{"compound": "Mo segregant at the Σ11 (113)[1-10] STGB in fcc Rh", "system": "energetically preferred site, 0.84 nm² of boundary area per solute atom", "method": "DFT-r2SCAN", "distance between the molybdenum solute and its closest rhodium neighbor [Å]": 2.49, "q_Bader of the Mo solute [e]": 1.08, "Voronoi cell volume of the Mo solute [Å³]": 13.8}